DFT results

compound; space group; method; static dielectric constant ε0; experiment
tetragonal CALYO; I4mm; r2SCAN; 23.7; CaYAlO4 (tetragonal, K2NiF4 type, I4/mmm): static permittivity 21.44 (one of two listed values)
orthorhombic Cu1 F1 S1 Sr1; Cmme; r2SCAN; 13.3; -
orthorhombic Cs1 Lu1 Ra2 S4; Cmmm; r2SCAN+rVV10; 14.0; -
orthorhombic lutetium oxycarbonate; Cmcm; r2SCAN; 12.5; -